Computed values

| formula | space group | system | theory | remark | result |
|---|---|---|---|---|---|
| amorphous oxide of Ga and Zn in the atomic ratio 1:1 | - | O atom (bonded to 2 Ga and 2 Zn; 2.90 Å from the defect) at an O vacancy holding one H (charge -1; as H on metal; the missing O was bonded to 1 Ga and 2 Zn; nearest metals Zn at 1.5 Å, Zn at 2.1 Å, Ga at 2.7 Å, Ga at 2.9 Å and Ga at 3.4 Å) | LAK on r2SCAN geometries | such values missed their lab check; a learned potential made the glass; metals trap two of the electrons | ¹⁷O NMR quadrupolar coupling parameter C_Q 3.20 MHz |
| tetragonal germanium(IV) oxide | - | nearest-neighbor As_Ge–As_Ge pair, charge +1, spin 1/2, about C2v symmetry, nucleus: Ge with 6 O at 1.85 to 1.92 Å, 2.87 Å from the atom with the most spin | PBEsol on HSE06 geometries | this charge is never the stable one; the isotropic part lacks core polarization | isotropic component of the germanium-73 hyperfine tensor -31.4 MHz; uniaxial part (A∥ − A_iso)/2 of the Ge-73 hyperfine tensor -0.07 MHz |
| cubic gold dialuminide | Fm-3m | W_Al | r2SCAN meta-GGA | - | W Bader charge 0.75 e; magnetic moment on the W atom 0 Bohr magnetons; defect relaxation volume 1.7 Å^3; nearest W–Au separation 2.61 Å; nearest W–Al separation 3.00 Å |
| a-SiO2 with OH coverage of 4.1 nm⁻² | - | I atom (in a molecule with no bond to the surface; bonded to Si; one of 4 alike) of intact adsorbed SiI4, surface coverage 0.69 nm⁻² | PBEsol ΔSCF on r2SCAN+rVV10 geometries | its lab check passed, but had no case like this; one small patch, and a learned potential made the glass; the surface is metastable, as it has a lower form | binding energy Eb of the iodine 3d5/2 level with respect to the vacuum level of the surface without adsorbates (calibrated to one measured line) 625.81 eV |
| orthorhombic silicon carbodiimide nitride | Aea2 | Cr_Si | HSE06 hybrid DFT | this method missed its lab check | max. stable charge state q 1 e |
| 0.5 ML O(3-fold hollow)/W(110)-(2×1) | - | surface W atom (bonded to O and 10 W, and to S of the adsorbate; 1.1 Å below the adsorbate-free surface's top heavy atom) beside the adsorbed product of the step H2S → SH* + H* (H2S dissociates at a bond to H), surface coverage 0.88 nm⁻² | r2SCAN ΔSCF on r2SCAN+rVV10 geometries | its lab check passed, but had no case like this; the product may have lower forms | W 4f7/2 binding energy (referenced to the Fermi level, calibrated to one measured line) 31.58 eV; W 4f7/2 binding energy shift relative to the substrate peak 0.19 eV; initial-state term of ΔEB(W 4f7/2) relative to the substrate line 0.32 eV; W 4f7/2 final-state shift vs. the substrate line -0.13 eV |
| wurtzite zinc monoxide | P63mc | nearest-neighbor Cu_Zn–Vac_Zn pair, overall spin moment 4 μB when the defect charge is +1, 3 μB when it is 0 | DD-r2SCAN | the spin is unsure; a lower electronic state was found; such values missed their lab check | Eem for electron capture at q = +1 (vertical, if radiative) 1.49 eV; vertical excitation energy from the defect level to the CBM, initial charge state 0 3.18 eV; vertical luminescence energy for valence-band hole capture, initial defect charge 0 0.17 eV; vertical photoionization energy for hole emission from charge state +1 1.86 eV |
| clean (110) surface of molybdenum | - | C atom (bonded to 3 H and C; C-C 1.51 Å; one of 3 alike) of intact adsorbed Hf(OEt)4, surface coverage 0.65 nm⁻² | PBEsol ΔSCF on r2SCAN+rVV10 geometries | not checked against measurements; a charge-transfer final state, so the main line may lie higher | core-level C 1s binding-energy shift (relative to C bonded to 3 H and C in gaseous Hf(OEt)4, after adding the adsorbate-free surface's work function) -0.33 eV |
| shorted thin-film capacitor of wurtzite-structured Al0.67Sc0.33N(0001) with Ti-terminated TiN(111) as top and bottom electrodes | - | 8 cation planes thick, ordered alloy with zigzag chains of the rarer cation, rock-salt TiN strained to fit the film, abrupt single-domain model, with Al in place of all the outermost cations at its top interface, polarized toward the top interface | TASK on r2SCAN+rVV10 geometries | the same calculation in HSE06 missed its lab check; the electrode is strained by up to 5.6% | electron barrier height for polarization directed away from the interface 0.85 eV; electron injection barrier at the electrode to which the polarization points 2.08 eV; hole barrier height for polarization directed away from the interface 3.13 eV; EF − EV at the interface that the polarisation points towards 1.90 eV |
| thermal Ru ALD on the Ru(10-11) surface with Ru(PhEt)(1,3-CHD) precursor followed by H2O co-reactant | - | doses: 10 Pa for 2 s then 100 Pa for 10 s, with 5 s purges, PhEt: ethylbenzene, chd: 1,3-cyclohexadiene | a mean-field microkinetic model on optB88-vdW//rev-vdW-DF2 (worse than guessing on published processes) | this model missed its lab check; the model has no sink for the precursor's carbon, so any that stays limits growth; self-limited growth, with solid C favoured; not yet steady | net Ru growth per cycle at 300 °C 0.40 atoms/nm² |
| cyclo[C(CO)CHCHCHCH] adsorbed on Ir(100) | - | - | rev-vdW-DF2 | this method missed its lab check on binding energies | Gibbs free energy change on adsorption (harmonic) at 200 °C and 10 Pa -2.64 eV; Gibbs free energy change on adsorption (harmonic) at 300 °C and 10 Pa -2.34 eV; Gibbs free energy change on adsorption (harmonic) at 400 °C and 10 Pa -2.05 eV |
| otherwise H-terminated Si(001)-2×1 | - | band of the antisymmetric deformation of CH3 bonded to Ge (2 modes per cell) at the reacting site after the step SiH3CH3(g) → SiH3* + CH3* (at neighbouring atoms of two dimers in one row (bare Ge and bare Ge)), lateral cell size 2.4 nm² | GGA-PBEsol | not checked against measurements; the product may have lower forms | IIR per cell (E ⊥ surface) 1.8 km/mol |
| an intermediate of the gas-phase ligand exchange Mo(CH2CHCH2)Cp(CO)2 + Al(CH3)2Cl → MoCpCl(CO)2 + Al(CH2CHCH2)(CH3)2 | - | singlet, with both the old and the new bonds | ωB97X-D3(BJ) | - | distance between the Mo and C atoms whose bond is broken in the reaction 2.35 Å; Mayer bond order (MBO) of the Mo–C bond cleaved during the reaction 0.88; distance between the Al and Cl atoms whose bond is broken in the reaction 2.29 Å; Mayer bond order (MBO) of the Al–Cl bond cleaved during the reaction 0.61; r_Mo–Cl (bond formed during the reaction) 2.53 Å; Mo-Cl Mayer bond order (bond formed by the reaction) 0.59 |
| AbC AbC-stacked parallel bilayer of CdI2-structured ZnBr2 on HfSe2 | - | stacking written from the bottom layer up, anion sites capitalized, lattice mismatch fully accommodated by strain | r2SCAN+rVV10 | not checked against measurements | distance from the top atomic plane of the lower layer to the bottom atomic plane of the upper layer 3.217 Å; out-of-plane potential difference (top minus bottom, in vacuum) 91.1 mV; rigid-layer compressional mode frequency 27.3 cm-1; bottom-to-top interlayer electron transfer Δn -2.09 ×10¹² cm⁻² |
| amorphous In-Ga oxide (In:Ga = 1:2) | - | In atom (with a share of the trapped electrons; neighbours O at 2.12, 2.14, 2.20 and 2.27 Å; nearest metal In at 2.78 Å; 6.19 Å from the defect) at interstitial H (charge -1; as a hydroxyl; nearest metals Ga at 2.3 Å, Ga at 2.5 Å, Ga at 2.5 Å, Ga at 2.6 Å and In at 3.0 Å) | LAK on r2SCAN geometries | such values missed their lab check, which had only other elements; a learned potential made the glass; metals trap two of the electrons, and in HSE06 such forms are almost never as stable as charge +1; includes a lasting rearrangement of the glass | ¹¹⁵In nuclear quadrupole coupling constant (C_Q) -273 MHz; η (EFG) 0.59 |
| β-Ga2O3 (C2/m) with Te on 4.17% of the Ga sites (1.6×10²¹ cm⁻³) | - | periodic array of neutral dopants, site beside 6 O, at the undoped r2SCAN lattice, site symmetry m, no spin-orbit coupling | r2SCAN meta-GGA | not checked against measurements; another form is close in energy, and other methods may prefer it | calculated ⟨EIB⟩ − EV of the lowest majority-spin gap impurity band 0.92 eV; calculated bottom of the lowest majority-spin impurity band in the gap, above the valence band edge 0.64 eV; calculated upper edge of the lowest majority-spin in-gap impurity band above the VBM 1.01 eV; filling fraction of the lowest in-gap impurity band in the majority spin channel 100 %; percentage of the lowest majority-spin impurity band in the gap residing on Te 23 %; percentage of the lowest majority-spin in-gap impurity band on the neighbors of Te 62 % |